DFT results

compound & symmetry & case & functional & remark & result \\
\hline
interstitial Ag in amorphous Ru$_{50}$Ta$_{50}$ & - & seeded in the largest open-volume sites and relaxed, site-averaged & PBEsol on r2SCAN geometries & the same calculation in r2SCAN missed its lab check; a learned potential made the glass; some hops end in hardly any well; single hops understate the barrier to diffusion & lowest single-hop migration barrier 1.39 eV \\
neutral Hg atom interacting with a neutral Bi atom in vacuum & - & energies in the center-of-mass system, collision at zero impact parameter, lowest state found & scalar-relativistic Hartree-Fock & not checked against measurements; lacks spin-orbit coupling, which matters here & minimum interatomic separation R$_{min}$ in a collision at 1 eV 2.621 Å; minimum interatomic separation R$_{min}$ in a collision at 3 eV 2.281 Å; minimum interatomic separation R$_{min}$ in a collision at 10 eV 1.936 Å; minimum interatomic separation R$_{min}$ in a collision at 30 eV 1.644 Å; minimum interatomic separation R$_{min}$ in a collision at 100 eV 1.347 Å \\
dissociation of Rh(cyclo[C(CH$_{2}$)CHCHCHCH])(CHD)* into Rh(CHD)* and cyclo[C(CH$_{2}$)CHCHCHCH]* on the Rh(211) surface & - & chd: 1,3-cyclohexadiene & optB88-vdW//rev-vdW-DF2 & this method puts whole depositions too far uphill; a bond is so stretched that an adsorbate may be little more than its pieces & ΔE$_{rxn}$ (species adsorbed separately) -0.76 eV \\
loss of H⁺ and H$_{2}$O from the neutral complex [WO(C$_{4}$H$_{4}$O$_{6}$)(OH)$_{2}$(H$_{2}$O)] to form [WO$_{2}$(C$_{4}$H$_{4}$O$_{6}$)(OH)]⁻ in water & - & ligand, in any protonation state: L-tartrate & ωB97M-V/SMD//B3LYP-D4 with no outer waters and a literature proton hydration energy & this method missed its lab check; the method's mean absolute error on like measurements is 4.1 log units & pKa (25 °C) -3.1; standard reaction free energy ΔG° at 25 °C -17.8 kJ mol⁻¹ \\
Ir(111): AlH$_{2}$(N(CH$_{3}$)$_{3}$)* -> AlH(N(CH$_{3}$)$_{3}$)* + H* & - & - & harmonic transition-state theory on r2SCAN+rVV10//rev-vdW-DF2 & the same calculation in rev-vdW-DF2 missed its lab check on barriers; a bond is so stretched that an adsorbate may be little more than its pieces & log10 k$_{b}$ (s⁻¹ per site, unit coverages) at 300 °C 12.1 \\
180° domain wall parallel to (11-20) in Ga$_{0.875}$Sc$_{0.125}$N (wurtzite, P6_3mc) & - & armchair IDB, one randomly generated alloy supercell, N = 240 sites & r2SCAN on r2SCAN+rVV10 geometries & not checked against measurements & domain wall energy per unit area 320 mJ/m²; mean domain-wall motion barrier (rigid planar wall, one step) 274 mJ/m² \\
alpha-Ga2O3 & R-3c & interstitial W & r2SCAN with HSE06 band edges & a lower state may be missing; spin-orbit coupling matters here, and is left out; less sure for a partly filled d or f shell; an unsure finite-size correction; a charge may not be stable; the host's gap may be too narrow & transition level (+4/+3) above E$_{v}$ 3.14 eV; transition level (+4/+3) below E$_{c}$ 1.50 eV; triple donor level (+3/+2) above E$_{v}$ 3.19 eV; triple donor level (+3/+2) below E$_{c}$ 1.45 eV \\
F-terminated m-HfO$_{2}$(-111) (18.3 F nm⁻²) & - & O atom (bonded to Ru, and to Hf of the surface) of intact adsorbed RuO4, θ = 0.76 nm⁻² & HSE06 ΔSCF on r2SCAN+rVV10 geometries & not checked against measurements; the surface is metastable, as it has a lower form; a bond of the surface opens; less sure, as electrons probably drifted into a level that the hole pulls down & E$_{B}$(O 1s) − E$_{B}$(O 1s, O bonded to Ru in RuO$_{4}$ gas) -0.23 eV \\
methylated amorphous SiO2 (a model of SiOCH), with 2.8 Si-CH3 and 1.4 OH per nm² & - & reaction O-H* + WCl5 → O-WCl4* + HCl, 1.45 nm² cell & rev-vdW-DF2//r2SCAN+rVV10 & r2SCAN+rVV10 missed its lab check on barriers; one patch of a glass that a learned potential made; the slab may have a lower form & activation energy E$_{a}$ referenced to the adsorbed state 0.59 eV; transition-state energy referenced to the reactants at infinite separation -0.17 eV \\
the reaction NH3* + O* → NH2* + OH* on Ru/Si-terminated CsCl-type RuSi(110) & - & - & rev-vdW-DF2 & this method missed its lab check & E$_{a}$ relative to separately adsorbed reactants 0.85 eV \\
InP (indium phosphide) & - & interstitial H atom & HSE06 & - & closest hydrogen–phosphorus distance, charge state +1 1.42 Å; closest hydrogen–indium distance, charge state -1 2.10 Å \\
gaseous CF3CH2CH3 & - & name: 1,1,1-trifluoropropane & ωB97X-D3(BJ) & - & zero-point energy 2.222 eV \\